First-principles data

Q: What does r²SCAN+D3(BJ) give for Mg3Sb2O8 in R-3m, no. 166?
A: The mean high-frequency relative permittivity is 3.436, the static refractive index n(0) averaged over directions is 1.854 and the signed birefringence (nε − nω) is 0.057.

Task: estimate the LDA result for Sr2AlO3H in I4mm, no. 107.
Answer: mean high-frequency relative permittivity 3.859, static refractive index n(0) averaged over directions 1.964 and signed birefringence (nε − nω) 0.025

Q: What does LDA give for Ba2TiPbO6 (barium titanium lead oxide) in Fm-3m, no. 225?
A: The mean high-frequency relative permittivity is 6.112, the static refractive index n(0) averaged over directions is 2.472 and the signed birefringence (nε − nω) is 0.000.

Task: estimate the PBEsol result for Al3BP3As in Pmm2 (+1.5% biaxial strain in the (001) plane) (remark: doubtful).
Answer: mean high-frequency relative permittivity 9.853 and static refractive index n(0) averaged over directions 3.139